Computed values

Task: estimate the HISS result for regular homopolar Ge-Ge bond near the GeO<sub>2</sub>/Ge(001) interface (0.8 Å into the Ge from interface 2, at a site bonded to 3 Ge + 1 O) (remark: one site in one model; shallow levels aren't counted).
Answer: charge state of lowest formation energy over the whole Ge band gap 0.00 e